Compound	Case	Functional	d_avg of the bonds involved in the stretching mode [Å]	Cartesian interatomic force constant along the bond [eV/Å²]	Proportion of the band due to the named motion [%]
α-cristobalite SiO2(101) with 4.9 single silanols per nm²	band of the Si-O stretch of OH bonded to Si (mixed with the bend of OH bonded to Si; motion of the slab's own bonds; 6 modes per cell) at the reacting site before the step O-H* + SiMe2(NMe2)2 → O-SiMe(NMe2)2* + CH4, 1.6 nm² cell	r2SCAN+rVV10	1.630	26.3	55